DFT results

the gas-phase dissociative ionization e⁻ + InPhCl2 → InCl2⁺ + Ph + 2 e⁻ was studied in ωB97M-V//ωB97X-D3(BJ) (remark: not checked against measurements), where its thermochemical onset at 0 K equals 11.23 eV.
Within CCSD(T)//ωB97X-D3(BJ), the gas-phase dissociative ionization e⁻ + AlMe(iBu) → Al(iBu) + CH3⁺ + 2 e⁻ (remark: not checked against measurements) is found to have a thermochemical onset at 0 K of 11.70 eV.
Within ωB97M-V//ωB97X-D3(BJ), the gas-phase ion-pair formation e⁻ + TeMe(SH) → Te(SH)⁻ + CH3⁺ + e⁻ (remark: not checked against measurements) is found to have a thermochemical onset at 0 K of 9.91 eV.
CClI⁻ formation by electron attachment to gas-phase CClBrI with loss of a neutral bromine atom was studied in r2SCAN-D4//ωB97X-D3(BJ) (remark: not checked against measurements), where its thermochemical onset at 0 K equals 0.40 eV.
Within ωB97M-V//ωB97X-D3(BJ), the gas-phase dissociative electron attachment e⁻ + LaH2(NH2) → LaH(NH2)⁻ + H (remark: not checked against measurements) is found to have a thermochemical onset at 0 K of 2.34 eV.
Within ωB97M-V//ωB97X-D3(BJ), the gas-phase dissociative ionization e⁻ + Mo(iPr)Cl5 → Mo(iPr)Cl4⁺ (rearranged) + Cl + 2 e⁻ (remark: not checked against measurements) is found to have a thermochemical onset at 0 K of 8.79 eV.
Within r2SCAN-D4//ωB97X-D3(BJ), the gas-phase dissociative ionization e⁻ + SnMe3(OiPr) → SnMe3⁺ + OiPr + 2 e⁻ (remark: not checked against measurements) is found to have a thermochemical onset at 0 K of 9.74 eV.
Within ωB97M-V//ωB97X-D3(BJ), the gas-phase ion-pair formation e⁻ + Ru(allyl)Br(CO)2 → RuBr(CO)2⁻ + allyl⁺ + e⁻ (remark: not checked against measurements) is found to have a thermochemical onset at 0 K of 7.77 eV.
the gas-phase dissociative electron attachment e⁻ + SiMe3 → SiMe2 + CH3⁻ was studied in ωB97M-V//ωB97X-D3(BJ) (remark: not checked against measurements), where its thermochemical onset at 0 K equals 2.52 eV.
Within CCSD(T)//ωB97X-D3(BJ), VOBr⁻ formation by electron attachment to gas-phase VO₂Br with loss of a neutral oxygen atom (remark: not checked against measurements; a large triples correction) is found to have a thermochemical onset at 0 K of 3.99 eV.
Within PBE0-D3(BJ)//ωB97X-D3(BJ), the gas-phase dissociative ionization e⁻ + Mg(NH2)(NEt2) → Mg(NEt2)⁺ (rearranged) + NH2 + 2 e⁻ (remark: not checked against measurements) is found to have a thermochemical onset at 0 K of 10.06 eV.
Within r2SCAN-D4//ωB97X-D3(BJ), the gas-phase dissociative electron attachment e⁻ + CoBr → Co⁻ + Br (remark: not checked against measurements; the double hybrid and the other functionals disagree) is found to have a thermochemical onset at 0 K of 2.55 eV.
Within r2SCAN-D4//ωB97X-D3(BJ), the EI fragmentation Ni(CO)₃(PH₃) + e⁻ → [PH₃]⁺ + Ni(CO)₃ + 2e⁻ (gas phase) (remark: not checked against measurements) is found to have a thermochemical onset at 0 K of 10.80 eV.
the gas-phase dissociative electron attachment e⁻ + Si(SiMe3)Cl2 → Si(SiMe3)Cl⁻ + Cl was studied in PBE0-D3(BJ)//ωB97X-D3(BJ) (remark: not checked against measurements), where its thermochemical onset at 0 K equals 2.35 eV.
Within PBE0-D3(BJ)//ωB97X-D3(BJ), the gas-phase dissociative ionization e⁻ + MoCl2(PMe3)2 → MoCl(PMe3)2 + Cl⁺ + 2 e⁻ (remark: not checked against measurements; a ground state's spin is unsure) is found to have a thermochemical onset at 0 K of 17.59 eV.
Within CCSD(T)//ωB97X-D3(BJ), the reaction TaFCl(g) + e⁻ → TaCl(g) + F⁻(g) (remark: not checked against measurements; includes a large, rough spin-orbit shift; a ground state's spin is unsure) is found to have a thermochemical onset at 0 K of 3.23 eV.
Within ωB97M-V//ωB97X-D3(BJ), the gas-phase DI process e⁻ + MoCl₄(OH) → 2e⁻ + MoCl₄⁺ + OH (remark: not checked against measurements) is found to have a thermochemical onset at 0 K of 11.36 eV.
Within PBE0-D3(BJ)//ωB97X-D3(BJ), the gas-phase DI channel e⁻ + ZrCl₂(OH)₂ → 2e⁻ + ZrCl(OH)₂⁺ + Cl (remark: not checked against measurements) is found to have a thermochemical onset at 0 K of 11.86 eV.
Within PBE0-D3(BJ)//ωB97X-D3(BJ), the gas-phase dissociative electron attachment e⁻ + MoCl4(OiPr) → MoCl4 + OiPr⁻ (remark: not checked against measurements) is found to have a thermochemical onset at 0 K of 0.70 eV.
Within B2GP-PLYP-D3(BJ)//ωB97X-D3(BJ), the gas-phase dissociative ionization e⁻ + Ga(OMe)3 → Ga(OMe)2 + OCH3⁺ (rearranged) + 2 e⁻ (remark: not checked against measurements) is found to have a thermochemical onset at 0 K of 10.93 eV.
the gas-phase dissociative electron attachment e⁻ + BH(OH) → BH + OH⁻ was studied in PBE0-D3(BJ)//ωB97X-D3(BJ) (remark: not checked against measurements), where its thermochemical onset at 0 K equals 4.25 eV.
Within ωB97M-V//ωB97X-D3(BJ), the gas-phase dissociative electron attachment e⁻ + ZrCl(NMe2) → Zr(NMe2)⁻ + Cl (remark: not checked against measurements; a ground state's spin is unsure) is found to have a thermochemical onset at 0 K of 4.75 eV.
electron-attachment-induced dissociation of gaseous CoF into Co⁻ and a neutral fluorine atom was studied in B2GP-PLYP-D3(BJ)//ωB97X-D3(BJ) (remark: not checked against measurements; a ground state's spin is unsure), where its thermochemical onset at 0 K equals 3.40 eV.
the gas-phase ion-pair formation e⁻ + ZnF(acac) → Zn(acac)⁺ + F⁻ + e⁻ (acac: acetylacetonato) was studied in r2SCAN-D4//ωB97X-D3(BJ) (remark: not checked against measurements), where its thermochemical onset at 0 K equals 8.88 eV.